Calculated properties

Task: estimate the DFT (LDA) result for a tetragonal Mg4Au3Ga(110) slab in #123 (4.6-Å-thick slab).
Answer: work function 4.3 eV

Task: estimate the r²SCAN+SOC result for an orthorhombic K2PdS2(010) slab in #36 (5.7-Å-thick slab).
Answer: theoretical band gap 1.2 eV

Q: What does DFT-PBEsol give for a neutral Ge-on-Se antisite (site 3 of 3) in Sn2Ge3S2Se3 in Cm (30-atom cell, from the pure elements)?
A: The formation energy is 1.6 eV.

Q: What does rVV10 give for a tetragonal Y3Ni2Zn(101) slab in #123 (12.9-Å-thick slab)?
A: The density of states within about 0.2 eV of the Fermi level is 0.758 states/eV per atom.

Task: estimate the DFT (r2SCAN) result for a tetragonal ZrTiCu(110) slab in #107 (8.6-Å-thick slab).
Answer: density of states within about 0.2 eV of the Fermi level 1.303 states/eV per atom

Task: estimate the HSE12s result for a hexagonal Ag3Zn3In(0001) slab in #176 (9.3-Å-thick slab).
Answer: work function 4.4 eV

Task: estimate the hybrid DFT (HSE06) result for a neutral Br monovacancy (next to 1 I) in triclinic KIBr6 in #2 (24 atoms per supercell, pure elements as reference) (remark: doubtful: it includes the strain energy of another functional's geometry).
Answer: formation energy 0.7 eV

Task: estimate the vdW-DF2 result for an orthorhombic Rb2AgVSe4(100) slab in #70 (7.4-Å-thick slab).
Answer: net magnetic moment 0.2 μB/atom

Task: estimate the DFT-PBEsol result for the (110) surface of CoNi4 in I4/m (3.9 Å film).
Answer: work function 4.6 eV

Task: estimate the DFT-PBEsol result for a neutral In-on-Bi antisite defect in monoclinic In2BiSbTe4 in #10 (32-atom host supercell).
Answer: theoretical gap between filled and empty levels 0.000 eV

Q: What does r²SCAN+SOC give for a neutral Hf monovacancy (site 1 of 2) in rhombohedral Hf4VC5 in #166 (30-atom host supercell)?
A: The density of states within about 0.4 eV of the Fermi level is 0.388 states/eV per atom.

Task: estimate the DFT-PBEsol result for a monoclinic Hf2Nb3TiC6(100) slab in #12 (9.5-Å-thick slab).
Answer: surface energy 3.7 J/m2

Task: estimate the DFT-PBEsol result for substitutional Hg on the Al site (site 1 of 3) in hexagonal WAl5 in #182 (1 of 30 replaced).
Answer: density of states within about 0.4 eV of the Fermi level 0.219 states/eV per atom

Task: estimate the DFT-PBEsol result for K2CdGeSe2S2 in C2.
Answer: energy of mixing from K2CdGeSe4 and K2CdGeS4 in the I-42m structure 4.863 meV/atom

Task: estimate the AM05 result for substitutional Sn on the Hf site in trigonal HfTaN2 in #164 (1 of 9 replaced).
Answer: density of states within about 0.4 eV of the Fermi level 0.355 states/eV per atom

Q: What does DFT-PBEsol give for monoclinic ordered In0.4Ga0.4Al0.2N in #5?
A: The volume is 13 Å³/atom.